First-principles data

PBEsol ΔSCF on r2SCAN+rVV10 geometries run on (101)-oriented α-cristobalite SiO2 with a single-silanol surface concentration of 4.9 × 10¹⁴ cm⁻², C atom (in C4H10GaO3; bonded to 2 H, O and C) of the adsorbed product of the step O-GaEt2* + O3 → O-GaEt(CH2CH2-OOOH)* (earlier: GaEt3 binds at O-H and loses Et as C2H6), coverage 0.61 per nm² (remark: its lab check passed, but had no case like this; the product may have lower forms) finished: C 1s binding energy (referenced to the vacuum level of the adsorbate-free surface, calibrated to one measured line) = 291.60 eV
r2SCAN ΔSCF on r2SCAN+rVV10 geometries run on hydroxylated (-111) face of monoclinic-phase HfO2 bearing 2.3 terminal and 2.3 bridging OH groups per square nanometer, C atom (in C3H8AlO2; bonded to 3 H and C; one of 2 alike) of the adsorbed product of the step O-AlMe(OiPr)* + H2O → O-Al(OH)(OiPr)* + CH4 (earlier: AlMe2(OiPr) monomer binds at O-H and loses Me as CH4), coverage 0.76 per nm² (remark: its lab check passed, but had no case like this; the product may have lower forms) finished: C 1s binding energy (referenced to the vacuum level of the adsorbate-free surface, calibrated to one measured line) = 289.78 eV
HSE06 ΔSCF on r2SCAN+rVV10 geometries run on Si(100)-(2×1), with one OH and one H on each dimer, and every OH on the same side of the row, C atom (in COS; bonded to O and S, and to Si of the surface) of reacted COS (inserted into a surface Si-Si bond), coverage 0.85 per nm² (remark: its lab check passed, but had no case like this; the surface is metastable, as it has a lower form; other products may be lower; less sure, as electrons probably drifted into a level that the hole pulls down) finished: C 1s binding energy (referenced to the vacuum level of the adsorbate-free surface, calibrated to one measured line) = 290.85 eV
PBEsol ΔSCF on r2SCAN+rVV10 geometries run on p(2×2) asymmetric-dimer reconstruction of clean Ge(100), C atom (bonded to H, 2 C and Ru; C-C 1.44 to 1.49 Å, C-Ru 2.22 Å; one of 2 alike) of intact adsorbed Ru(EtCp)2, coverage 0.78 per nm² (remark: its lab check passed, but had no case like this; partly dissociated, with a bond stretched by over 18%) finished: C 1s binding energy (referenced to the vacuum level of the adsorbate-free surface, calibrated to one measured line) = 289.01 eV
PBEsol ΔSCF on r2SCAN+rVV10 geometries run on fluorinated wurtzite ZnO(10-10), with 11.9 F per nm², C atom (bonded to H and 2 C) of intact adsorbed acetylacetone (enol), coverage 0.75 per nm² (remark: its lab check passed, but had no case like this; the surface is metastable, as it has a lower form; at best metastable, as a reacted form is lower; a bond of the surface opens) finished: C 1s binding energy (referenced to the vacuum level of the adsorbate-free surface, calibrated to one measured line) = 291.16 eV
PBEsol ΔSCF on r2SCAN+rVV10 geometries run on Si0.5Ge0.5(100), with OH on each dimer's Si and H on its Ge, on alternate sides of the row, C atom (in C2H5Zn; bonded to 3 H and C) of reacted ZnEt2 (split into C2H5Zn (on Ge and O) and C2H5 (on Si)), coverage 0.82 per nm² (remark: its lab check passed, but had no case like this; one random arrangement of the alloy; other products may be lower) finished: C 1s binding energy (referenced to the vacuum level of the adsorbate-free surface, calibrated to one measured line) = 289.59 eV
RPBE ΔSCF on r2SCAN+rVV10 geometries run on bare Co(0001), C atom (bonded to H, 2 C and Mo; C-C 1.45 to 1.46 Å, C-Mo 2.23 Å) of intact adsorbed Mo(C6H6)2, coverage 1.19 per nm² (remark: its lab check passed, but had no case like this; partly dissociated, with a bond stretched by over 18%) finished: C 1s core-level binding energy relative to EF (calibrated against one experimental peak) = 283.78 eV
RPBE ΔSCF on r2SCAN+rVV10 geometries run on bare (110)-oriented tungsten surface, C atom (bonded to H and 2 C, and to 2 W of the surface; C-C 1.45 to 1.47 Å, C-surface W 2.37 to 2.52 Å) of intact adsorbed benzotriazole, coverage 0.88 per nm² (remark: its lab check passed, but had no case like this) finished: C 1s core-level binding energy relative to EF (calibrated against one experimental peak) = 284.93 eV
HSE06 ΔSCF on r2SCAN+rVV10 geometries run on bare β-Si3N4(0001), C atom (in C2H5Ga; bonded to 2 H, C and Ga) of reacted GaEt3 (split into C2H5Ga (on N) and 2 × C2H5 (on Si)), coverage 0.67 per nm² (remark: its lab check passed, but had no case like this; the surface is metastable, as it has a lower form; other products may be lower) finished: C 1s binding energy (referenced to the vacuum level of the adsorbate-free surface, calibrated to one measured line) = 289.54 eV
HSE06 ΔSCF on r2SCAN+rVV10 geometries run on bare, unpassivated (10-10) GaN, C atom (in C8H13Pt; bonded to 3 H and Pt; one of 2 alike) of reacted Pt(MeCp)Me3 (split into C8H13Pt (on Ga and N) and CH3 (on Ga)), coverage 1.01 per nm² (remark: its lab check passed, but had no case like this; other products may be lower) finished: C 1s binding energy (referenced to the vacuum level of the adsorbate-free surface, calibrated to one measured line) = 288.87 eV
PBEsol ΔSCF on r2SCAN+rVV10 geometries run on La2O3(0001) (hexagonal phase, clean surface), C atom (bonded to H and 2 C, and to La of the surface) of intact adsorbed acetylacetone (enol), coverage 0.83 per nm² (remark: its lab check passed, but had no case like this; at best metastable, as a reacted form is lower; a little less sure, as it converged slowly) finished: C 1s binding energy (referenced to the vacuum level of the adsorbate-free surface, calibrated to one measured line) = 288.36 eV
PBEsol ΔSCF on r2SCAN+rVV10 geometries run on (10-10) surface of AlN with one NH2 group bound to each outermost aluminum atom and one hydrogen atom to each outermost nitrogen atom, C atom (in C6H18N3Sn; bonded to 3 H and N; one of 6 alike) of the adsorbed product of the step N-H* + Sn(NMe2)4 → N-Sn(NMe2)3* + HNMe2, coverage 1.08 per nm² (remark: its lab check passed, but had no case like this; the product may have lower forms) finished: C 1s binding energy (referenced to the vacuum level of the adsorbate-free surface, calibrated to one measured line) = 289.25 eV
PBEsol ΔSCF on r2SCAN+rVV10 geometries run on fluorinated anatase TiO2(101), with 5.2 terminal F and 5.2 bridging F per nm², C atom (bonded to 3 H and C) of intact adsorbed EtOH, coverage 0.86 per nm² (remark: its lab check passed, but had no case like this) finished: C 1s binding energy (referenced to the vacuum level of the adsorbate-free surface, calibrated to one measured line) = 291.15 eV
RPBE ΔSCF on r2SCAN+rVV10 geometries run on bare, unpassivated (100) TiN, C atom (in C2H6N; bonded to 3 H and N; one of 2 alike) of the adsorbed product of the step SiH(NMe2)3 → SiH(NMe2)2* + NMe2*, coverage 0.86 per nm² (remark: its lab check passed, but had no case like this; the program warned about the relaxation's electronic state; the product may have lower forms; the hole is probably overscreened in this small cell) finished: C 1s core-level binding energy relative to EF (calibrated against one experimental peak) = 285.97 eV
PBEsol ΔSCF on r2SCAN+rVV10 geometries run on bare Pt(111), C atom (in C12H9Co2O6; bonded to 3 H and C; one of 3 alike) of reacted dicobalt hexacarbonyl tert-butylacetylene (split into C12H9Co2O6 (on Pt) and H (on Pt)), coverage 0.94 per nm² (remark: its lab check passed, but had no case like this; other products may be lower; a charge-transfer final state, so the main line may lie higher) finished: C 1s core-level binding energy relative to EF (calibrated against one experimental peak) = 283.68 eV
HSE06 ΔSCF on r2SCAN+rVV10 geometries run on In2O3(111) (bixbyite, clean surface), C atom (bonded to 2 H, C and S) of intact adsorbed EtSH, coverage 0.56 per nm² (remark: its lab check passed, but had no case like this; at best metastable, as a reacted form is lower) finished: C 1s binding energy (referenced to the vacuum level of the adsorbate-free surface, calibrated to one measured line) = 291.33 eV
PBEsol ΔSCF on r2SCAN+rVV10 geometries run on bare NiAl(110), C atom (in a molecule with no bond to the surface; bonded to 3 H and Pt; one of 3 alike) of intact adsorbed Pt(MeCp)Me3, coverage 1.08 per nm² (remark: its lab check passed, but had no case like this; the hole is probably overscreened in this small cell; a charge-transfer final state, so the main line may lie higher) finished: C 1s core-level binding energy relative to EF (calibrated against one experimental peak) = 284.12 eV
RPBE ΔSCF on r2SCAN+rVV10 geometries run on bare (111)-oriented aluminum surface, C atom (in C3NiO3; bonded to O and Ni; one of 3 alike) of the adsorbed product of the step Ni(CO)4 → Ni(CO)3* + CO*, coverage 0.91 per nm² (remark: its lab check passed, but had no case like this; the product may have lower forms) finished: C 1s core-level binding energy relative to EF (calibrated against one experimental peak) = 286.28 eV
HSE06 ΔSCF on r2SCAN+rVV10 geometries run on amorphous Ta2O5 with 4.7 OH per nm², C atom (in C2H6AlO; bonded to 2 H, C and Al) of the adsorbed product of the step O-AlEt2* + H2O → O-AlEt(OH)* + C2H6 (earlier: AlEt3 monomer binds at O-H and loses Et as C2H6), coverage 0.79 per nm² (remark: its lab check passed, but had no case like this; one small patch, and a learned potential made the glass; the surface is metastable, as it has a lower form; the product may have lower forms) finished: C 1s binding energy (referenced to the vacuum level of the adsorbate-free surface, calibrated to one measured line) = 287.69 eV
PBEsol ΔSCF on r2SCAN+rVV10 geometries run on bare (111)-oriented iridium surface, C atom (in C2H5; bonded to 3 H and C; one of 2 alike) of reacted GaEt3 (split into C2H5Ga (on Ir) and 2 × C2H5 (on Ir)), coverage 0.98 per nm² (remark: its lab check passed, but had no case like this; other products may be lower) finished: C 1s core-level binding energy relative to EF (calibrated against one experimental peak) = 283.67 eV
RPBE ΔSCF on r2SCAN+rVV10 geometries run on bare RuAl(110), C atom (bonded to H, C and 2 Co, and to Al of the surface) of intact adsorbed dicobalt hexacarbonyl tert-butylacetylene, coverage 1.00 per nm² (remark: its lab check passed, but had no case like this; partly dissociated, with a bond stretched by over 18%; at best metastable, as a reacted form is lower) finished: C 1s core-level binding energy relative to EF (calibrated against one experimental peak) = 283.97 eV
r2SCAN ΔSCF on r2SCAN+rVV10 geometries run on bare diamond(100), with symmetric dimers (2×1), C atom (in CH2AlCl; bonded to 2 H and Al, and to C of the surface) of reacted AlMe2Cl (split into CH2AlCl (on C), CH3 (on C) and H (on C)), coverage 0.99 per nm² (remark: its lab check passed, but had no case like this; other products may be lower) finished: C 1s binding energy (referenced to the vacuum level of the adsorbate-free surface, calibrated to one measured line) = 289.31 eV, C 1s binding energy shift relative to the substrate peak = -1.64 eV, initial-state contribution to the substrate-referenced carbon 1s binding-energy shift = -2.03 eV, final-state (screening) contribution to the C 1s binding energy shift from the substrate line = 0.39 eV
r2SCAN ΔSCF on r2SCAN+rVV10 geometries run on (111) facet of MgO, hydroxylated to 13.1 bridging OH per nm², C atom (bonded to 3 H and N; C-N 1.44 Å; one of 2 alike) of intact adsorbed Hf(NMe2)4, coverage 1.09 per nm² (remark: its lab check passed, but had no case like this) finished: C 1s binding energy (referenced to the vacuum level of the adsorbate-free surface, calibrated to one measured line) = 288.51 eV
r2SCAN ΔSCF on r2SCAN+rVV10 geometries run on hydroxylated α-Al2O3(0001) (15.3 bridging OH/nm²), C atom (in a molecule with no bond to the surface; bonded to 4 C; C-C 1.51 to 1.54 Å) of intact adsorbed 2,2,6,6-tetramethyl-3,5-heptanedione (enol), coverage 0.73 per nm² (remark: its lab check passed, but had no case like this) finished: C 1s binding energy (referenced to the vacuum level of the adsorbate-free surface, calibrated to one measured line) = 290.68 eV